| crystal | case | theory | remark | result |
|---|---|---|---|---|
| amorphous oxide with a metal composition of In:Ga:Zn = 3:2:1 | In atom (bonded to 4 O; 3.83 Å from the defect) at interstitial H (charge -1; as a hydroxyl; nearest metals Ga at 2.3 Å, Ga at 2.6 Å, Zn at 2.6 Å, Ga at 2.7 Å and In at 2.9 Å) | LAK on r2SCAN geometries | such values missed their lab check, which had only other elements; a learned potential made the glass; it may ionize in a larger cell; metals trap two of the electrons, and in HSE06 such forms are almost never as stable as charge +1 | ¹¹⁵In NMR quadrupolar coupling parameter C_Q -178 MHz |
| low quartz (SiO2) | complex formed by a C-on-O substitution and a Sn-on-Si substitution (C(O)–Sn(Si)), in its lowest form at each charge | DD-r2SCAN | the spin is unsure; its two charges lie on unlike sites or axes; not checked against measurements | (-1/0) charge transition level above the VBM 5.82 eV; pressure coefficient of ε(0/-1) − EV 18 meV/GPa; pressure coefficient of the depth of the (0/-1) charge transition level below the conduction band edge 111 meV/GPa |
| Al(CH3)2Cl on dmap-precovered (2.2 nm⁻²) Al-terminated θ-CuAl2(001) | 1.83 nm² cell, dmap: 1-dimethylamino-2-propoxide | rev-vdW-DF2 | this method missed its lab check on clean surfaces; the surface itself rearranges; the clean surface's cell may differ in width; it binds differently on the clean surface | adsorption energy relative to that on the clean surface (positive = destabilized) -0.01 eV |
| single H trapped at an O vacancy in amorphous In–Sn–O with an In:Sn cation ratio of 5:1 | 7 sampled sites that can trap electrons, Fermi level at the conduction band minimum | DD-PBE0 | a learned potential made the glass; not checked against measurements | percentage of sites with q = +1 as the lowest-energy charge state 100 % |